Calculated properties

formula & symmetry & case & functional & shortest Ti–Ti distance [Å] \\
\hline
Sc11Ti2Cu13O26 & No. 1 & far pair & r²SCAN & 5.544 \\